At the PET-OMat-S+D3(BJ) (machine-learned potential) level, rhombohedral Ag2TeI6 (space group R-3) shows a Hill shear modulus of 7.96 GPa, an isotropic Young's modulus in the Voigt–Reuss–Hill (VRH) scheme of 20.80 GPa, a C11 of 34.03 GPa, a C12 of 13.15 GPa, a C13 of 11.94 GPa and a C33 of 22.47 GPa. At the MACE-MPA-0 (machine-learned potential) level, the (001) surface of Ba2HfO4 (space group I4/mmm) (6.7 Å film) shows a surface energy σ of 0.53 J/m2. At the DFT-PBEsol level, a (110)-oriented film of CrMnAl2 (about 10 Å thick, with In for the outermost Al) shows a total magnetic moment per atom of 0.02 μB/atom. According to DFT-r2SCAN, monoclinic Sr2LaYO8 (space group Cm) has an isotropic aggregate VP of 4.818 km s⁻¹, a speed of sound (shear waves, polycrystal) of 2.262 km s⁻¹ and a θD from elastic constants of 304.6 K. According to DFT-HSE06, the point defect V_Ca⁰ in tetragonal Ca2Cu4GaSi3 (space group P-4m2) (30-atom cell, from the pure elements) (remark: doubtful: it includes the strain energy of another functional's geometry) has a formation enthalpy of 3.74 eV. At the r²SCAN+SOC level, the point defect Fe_Sn in tetragonal Sr2SnO4 (space group P42/ncm) (1 in 4) shows a total spin moment ms of the cell of 3.998 μ_B, a maximum site-projected spin moment of 3.373 μ_B and a maximum absolute m_orb over all atomic sites of 0.010 μ_B. According to DFT-PBEsol, the (110) orthorhombic ScIrGa2 surface (space group Cmcm) (11.5 Å film) has a work function Φ of 3.59 eV. According to DFT-HSE06, a neutral V vacancy in TiV2Sb (space group P42/mmc) (32-atom cell, from the pure elements) (remark: doubtful: it includes the strain energy of another functional's geometry) has a formation enthalpy of 2.05 eV.